Calculated properties

Q: What does PBEsol ΔSCF on r²SCAN+rVV10 geometries give for a surface Ni atom (bonded to 4 Si, and to C of the adsorbate; 0.1 Å below the adsorbate-free surface's top heavy atom) beside intact adsorbed CF on clean NiSi(010) slab (Miller indices referred to the Pnma cell with b shortest) (adsorbed at a surface density of 0.89 × 10¹⁴ per cm²) (remark: its lab check passed, but had no case like this; the thin slab distorts; the surface is metastable, as it has a lower form; its calibration, in a metal, may not carry over; a bond of the surface opens)?
A: The Ni 2p3/2 core-level binding energy (CLBE, Fermi-level reference, aligned to one measured peak) is 853.01 eV.

Q: What does r²SCAN+rVV10 give for initially bare anatase TiO2(101), after replacing 1.7 O per nm² by 2 Cl each (1.16 nm² cell) (remark: from a provisional projection)?
A: The average ICOHP of the Cl-Ti bonds for added Cl coordinated to 2 Ti is -2.79 eV and the ⟨ICOBI⟩(Cl–Ti), added Cl, CN_Ti = 2 is 0.50.

Q: What does optB88-vdW//rev-vdW-DF2 give for SiHI₂* -> SiHI* + I* on PtSi(011) with Si termination, in the b < a < c setting (remark: the same calculation in rev-vdW-DF2 missed its lab check; the saddle has no imaginary mode on a rigid slab)?
A: The Ea from the adsorbed reactant is 0.20 eV.

Q: What does optB88-vdW//rev-vdW-DF2 give for the reaction MoCpCl2* → MoCpCl* + Cl* on Mo(110) (remark: this method puts whole depositions too far uphill)?
A: The surface reaction energy ΔE, each adsorbate in its own cell is -0.67 eV.

Task: estimate the HSE06 on r²SCAN+rVV10 geometries result for charge-compensated Sr-doped tetragonal ZrO₂ (P42/nmc) with Sr on 3.12% of cation sites and vacancies on 1.56% of O sites (Zr₃₁SrO₆₃ SQS supercell, one configuration, matched to the polar phase's (001) plane at 0% biaxial strain, own lowest-energy orientation) (remark: not checked against measurements).
Answer: theoretical VBM–CBM gap (counting any defect levels) 5.49 eV

Task: estimate the r²SCAN result for body-centered cubic W(100) with one adsorbed N atom in each surface cell (surface area per cell: 161 Å²) (remark: the bare face reconstructs in this cell).
Answer: mean W-N nearest-neighbour distance for bonds between added atoms and the substrate 2.19 angstrom

Q: What does HSE06 (relaxed in HSE06) give for substitutional Cl at the O site in a-InGaZnO with In:Ga:Zn = 1:3:6 (at an O site originally bonded to In at 2.12 Å, Zn at 2.15 Å, In at 2.29 Å, In at 2.41 Å, Fermi level at the conduction band minimum, against ½Cl2 and ½O2) (remark: a learned potential made the glass; not checked against measurements; one site in one model; includes a lasting rearrangement of the glass)?
A: The charged-state formation energy (q = +1) is 0.77 eV.

Q: What does harmonic transition-state theory on optB88-vdW//rev-vdW-DF2 give for the reaction Ni(tmeda)Cl2* → NiCl2* + tmeda* on Al/Ni-terminated NiAl(110) (tmeda: tetramethylethylenediamine) (remark: the same calculation in rev-vdW-DF2 missed its lab check on barriers; the path may rise further; only an estimate, as no saddle converged)?
A: The 200 °C forward rate constant, log10(k/s⁻¹) is 8.3, the 300 °C forward rate constant, log10(k/s⁻¹) is 9.2, the 400 °C forward rate constant, log10(k/s⁻¹) is 9.8, the log10 of the reverse reaction rate per site in s⁻¹ at unit coverages and 300 °C is 2.2 and the reactive sticking coefficient at 300 °C (log10) is 0.0.

Task: estimate the RPBE at r²SCAN's lattice result for the C-S pair (CP–SP) in ZB indium monophosphide (charge 0, Cs symmetry, local vibrational mode: the 3rd highest of 3, mainly a stretch of In-C).
Answer: harmonic wavenumber for a supercell of 64 lattice sites with single-k-point sampling 506 1/cm

Task: estimate the r²SCAN result for an O atom (bonded to 3 In and 1 Zn; 3.61 Å from the defect) at an O vacancy holding two H (charge 0; as two H on metals; the missing O was bonded to 3 In; nearest metals In at 2.0 Å, In at 2.1 Å, In at 2.3 Å, In at 2.8 Å and In at 3.3 Å) in amorphous In-Zn mixed oxide with a molar In-to-Zn ratio of 5:1 (remark: not checked against measurements; a learned potential made the glass; with the core hole its sign may differ).
Answer: initial-state O 1s core-level binding energy shift relative to the O average in the defect-free film 0.32 eV and ΔEB(O 1s, initial state) with respect to the same site in the defect-free cell -0.07 eV

Task: estimate the r²SCAN result for interstitial F in amorphous InGaZnO4 (cooled at 3 K/ps) (charge -1, as a fluoride ion, with F bonded to Zn at 1.89 Å, Ga at 2.09 Å) (remark: a learned potential made the glass).
Answer: harmonic wavenumber of the highest localised defect vibration (host immobilised) 445 1/cm and net atomic charge of that F from Bader analysis -0.80 e

Q: What does scalar-relativistic Hartree-Fock give for a single gas-phase pair of neutral Ca and Ag atoms (lowest-lying state found, measured from the free-atom dissociation limit) (remark: not checked against measurements)?
A: The E_int at R = 0.25 Å is 9768.9 eV, the E_int at R = 0.3 Å is 6519.4 eV, the E_int at R = 0.35 Å is 4390.6 eV, the E_int at R = 0.4 Å is 3074.5 eV, the E_int at R = 0.45 Å is 2224.2 eV and the E_int at R = 0.5 Å is 1650.8 eV.